Within mBEEF, RuW2AlN4 in P3m1, No. 156 is found to have a density of electronic states g(E) within roughly 0.2 eV on either side of the Fermi level of 0.531 states/eV per atom.